Calculated properties

C14H24Pb2 (C2/m)
functional: PET-MAD-S 1.6+D3(BJ) (machine-learned potential)
remark: without LO-TO splitting
ω_max(Γ): 3171 cm⁻¹

TiNbSb (P4/nmm)
functional: HSE06
remark: without LO-TO splitting
ω_max(Γ): 285 cm⁻¹

MnFe7 (Im-3m)
functional: HSE06
remark: doubtful; without LO-TO splitting
ω_max(Γ): 295 cm⁻¹

Hg2ZnO3 (Cmc2_1)
functional: SevenNet-l3i5 (machine-learned potential)
remark: without LO-TO splitting
ω_max(Γ): 485 cm⁻¹

wurtzite AlP (P63mc), -0.75% biaxial strain in the (0001) plane
functional: PBEsol
remark: without LO-TO splitting
ω_max(Γ): 440 cm⁻¹

Ba2CaTe3 (P-3m1)
functional: vdW-DF-cx
remark: without LO-TO splitting
ω_max(Γ): 187 cm⁻¹

Hf2Ti2NbN5 (R-3m)
functional: PBEsol
remark: without LO-TO splitting
ω_max(Γ): 577 cm⁻¹

FePt6Ag (P4/mmm)
functional: MACE-MPA-0 (machine-learned potential)
remark: without LO-TO splitting
ω_max(Γ): 193 cm⁻¹

Co2Pd5Cu (I4/mmm)
functional: MACE-MPA-0 (machine-learned potential)
remark: without LO-TO splitting
ω_max(Γ): 242 cm⁻¹

Sr2CdSeO6 (Fm-3m)
functional: SevenNet-0 (machine-learned potential)
remark: without LO-TO splitting
ω_max(Γ): 686 cm⁻¹

CaAgBr4 (I4/mcm)
functional: SevenNet-l3i5 (machine-learned potential)
remark: without LO-TO splitting
ω_max(Γ): 160 cm⁻¹

PdAuSn6 (R-3)
functional: PET-OMat-S (machine-learned potential)
remark: without LO-TO splitting
ω_max(Γ): 161 cm⁻¹

Ag4SnBi (F-43m)
functional: PBEsol
remark: without LO-TO splitting
ω_max(Γ): 223 cm⁻¹

Hf5CrMn6 (Immm)
functional: MACE-MPA-0 (machine-learned potential)
remark: without LO-TO splitting
ω_max(Γ): 211 cm⁻¹

Hf3MoCo2Ge3 (Amm2)
functional: HSE06
remark: without LO-TO splitting
ω_max(Γ): 296 cm⁻¹

Pb4SO3 (P-43m)
functional: MACE-MPA-0 (machine-learned potential)
remark: without LO-TO splitting
ω_max(Γ): 289 cm⁻¹